First-principles data

Q: What does r²SCAN shifted to the HSE06 gap give for PbTc(PO$_4$)$_2$ (C2/m, monoclinic)?
A: The index of refraction at 589 nm along a principal axis tilted 31° from a is 1.94, the refractive index at 589 nm in a direction 31° from the b axis is 1.95 and the refractive index n in the crystallographic c direction at λ = 589 nm is 2.00.

Task: estimate the r²SCAN shifted to the HSE06 gap result for CsUO$_3$Cl (P2$_1$/m, monoclinic).
Answer: refractive index at 29° from [001] at a wavelength of 589 nm 1.81, index of refraction at 589 nm along a principal axis tilted 13° from a 1.84 and refractive index n$_b$ at 589 nm 1.90